First-principles data

L10 FeNi [P4/mmm, #123], +1.2% [001] uniaxial strain; r2SCAN meta-GGA; density of states N(E) averaged over approximately EF ± 0.2 eV: 0.565 states/eV per atom; average electron speed at the Fermi level: 5.318 10⁵ m/s; spin polarisation of the electronic states near the Fermi level: -50.76 %; highest spin moment of any atom: 2.841 Bohr magnetons [observed: unstrained Fe0.5Ni0.5 (alloy, Fm-3m): ordered moment 2.54 μB (single crystal, for Fe, 300 K, disordered, neutron scattering)]